Computed values

1. MgZn in #187, ε_biax = +0.75% in the (0001) plane: PBEsol frequency of the lowest Γ-point optical mode (negative values denote imaginary frequencies) 154.7 cm⁻¹
2. Ca2ZrTiO6 in Amm2: PBEsol frequency of the lowest Γ-point optical mode (negative values denote imaginary frequencies) -132.3 cm⁻¹
3. Li₈Te₃O in #221: MACE-MPA-0 (machine-learned potential) frequency of the lowest Γ-point optical mode (negative values denote imaginary frequencies) -149.9 cm⁻¹
4. Au₂GeS₃ in #43: PET-OMat-S (machine-learned potential) frequency of the lowest Γ-point optical mode (negative values denote imaginary frequencies) 15.08 cm⁻¹
5. LiInO2 in P4/nmm, -0.75% biaxial strain in the (001) plane: PBE+D3(BJ) frequency of the lowest Γ-point optical mode (negative values denote imaginary frequencies) 60.36 cm⁻¹
6. 1T-SnSe2 in P-3m1: vdW-DF frequency of the lowest Γ-point optical mode (negative values denote imaginary frequencies) 114.0 cm⁻¹
7. CdAl7 in P4/mmm: PBEsol frequency of the lowest Γ-point optical mode (negative values denote imaginary frequencies) 92.31 cm⁻¹
8. MnCoNi₆ in #123: MEAM (force field) frequency of the lowest Γ-point optical mode (negative values denote imaginary frequencies) 147.8 cm⁻¹
9. ScInGa2O6 in R3: MACE-MPA-0+D3(BJ) (machine-learned potential) frequency of the lowest Γ-point optical mode (negative values denote imaginary frequencies) 146.4 cm⁻¹
10. TiNF in #216: PBE+U frequency of the lowest Γ-point optical mode (negative values denote imaginary frequencies) 242.9 cm⁻¹
11. Sn₂GeSi in #156, external pressure of 3 GPa: RPBE frequency of the lowest Γ-point optical mode (negative values denote imaginary frequencies) 38.63 cm⁻¹
12. Co₄HfTiSi₄ in #65: PET-OMat-S (machine-learned potential) frequency of the lowest Γ-point optical mode (negative values denote imaginary frequencies) 86.78 cm⁻¹
13. β-quartz SiO₂: Vashishta (force field) frequency of the lowest Γ-point optical mode (negative values denote imaginary frequencies) -101.2 cm⁻¹
14. HfTiSe4 in P21/m: PBEsol+U+D3(BJ)-ATM frequency of the lowest Γ-point optical mode (negative values denote imaginary frequencies) 44.46 cm⁻¹
15. YSc₂N₃ in #139, under biaxial strain of +2.4% in the (001) plane, other dimensions fixed: rev-vdW-DF2 frequency of the lowest Γ-point optical mode (negative values denote imaginary frequencies) 94.15 cm⁻¹
16. LaTiAl₄ in #191, +4.5% axial strain in the [112̄0] direction: PBEsol frequency of the lowest Γ-point optical mode (negative values denote imaginary frequencies) 125.7 cm⁻¹
17. CeB6 in Pm-3m: PBE frequency of the lowest Γ-point optical mode (negative values denote imaginary frequencies) 173.6 cm⁻¹
18. Ga₆PAs₄Sb in #146: PET-OMAD-S (machine-learned potential) frequency of the lowest Γ-point optical mode (negative values denote imaginary frequencies) 51.02 cm⁻¹
19. K2ClBr in R-3m: PBEsol frequency of the lowest Γ-point optical mode (negative values denote imaginary frequencies) 85.48 cm⁻¹, average high-frequency dielectric constant 2.508, n∞ (orientational average) 1.584, optical anisotropy Δn (ne − no) -0.003
20. C in Fd-3m, -0.5% biaxial strain in the (111) plane: PBE frequency of the lowest Γ-point optical mode (negative values denote imaginary frequencies) 1296 cm⁻¹
21. KBiHf₂O₆ in #12: r²SCAN+D3(BJ) frequency of the lowest Γ-point optical mode (negative values denote imaginary frequencies) -46.56 cm⁻¹
22. MoSe2, sheet: PBEsol frequency of the lowest Γ-point optical mode (negative values denote imaginary frequencies) 167.6 cm⁻¹
23. Co₂PtNi in #160: MACE-MPA-0 (machine-learned potential) frequency of the lowest Γ-point optical mode (negative values denote imaginary frequencies) 72.51 cm⁻¹
24. Al4SbPAs2 in Pm: PBEsol frequency of the lowest Γ-point optical mode (negative values denote imaginary frequencies) 52.56 cm⁻¹
25. Cd₂SSe in #115, +1% axial strain in the [100] direction: Stillinger-Weber (force field) frequency of the lowest Γ-point optical mode (negative values denote imaginary frequencies) 117.2 cm⁻¹
26. CuGaO2 in P63/mmc, on the lattice of CuInO2: PBEsol frequency of the lowest Γ-point optical mode (negative values denote imaginary frequencies) 51.11 cm⁻¹
27. 4H-Ge, shear strain of +3.6% between the [11̄00] and [112̄0] directions: PET-MAD-S 1.6 (machine-learned potential) frequency of the lowest Γ-point optical mode (negative values denote imaginary frequencies) 47.90 cm⁻¹
28. Ge₃Si in #115: LDA frequency of the lowest Γ-point optical mode (negative values denote imaginary frequencies) 75.05 cm⁻¹
29. CsRe₂P₂ in #139: LDA frequency of the lowest Γ-point optical mode (negative values denote imaginary frequencies) 66.99 cm⁻¹
30. CdCl2-type NiCl2 in R-3m, -1% biaxial strain in the (0001) plane: rev-vdW-DF2 frequency of the lowest Γ-point optical mode (negative values denote imaginary frequencies) 169.5 cm⁻¹
31. Hg in #191: PBE frequency of the lowest Γ-point optical mode (negative values denote imaginary frequencies) 11.65 cm⁻¹
32. Ga₄Al₄As₇Sb in #6: PET-OMAD-S (machine-learned potential) frequency of the lowest Γ-point optical mode (negative values denote imaginary frequencies) 44.86 cm⁻¹